First-principles data

| Formula | Symmetry | System | Functional | Electronic DOS in a window of about ±0.4 eV centered on the Fermi energy [states/eV per atom] |
|---|---|---|---|---|
| W3TaS5Se3 | #1 | - | N12 | 0.271 |
| Sn7Co5 | #107 | Ru(Co) (9-fold site), 1 out of 15 | DFT-PBEsol | 0.645 |
| 2H-NbSe2 | #194 | Ta(Nb), 1 out of 8 | DFT (LDA) | 0.736 |
| YPd2Zn4 | P42/mnm | - | HISS | 0.288 |
| Pt5RhY2 | #55 | - | N12 | 0.809 |
| Pt2YB2C | #139 | N(C), 11.1% N substitution | DFT (r2SCAN) | 0.293 |
| Ni4HfP2 | #136 | V(P)×, 28-atom simulation cell | DFT (r2SCAN) | 0.677 |
| Ni2ZrSi2 | #139 | - | HSE03 | 0.420 |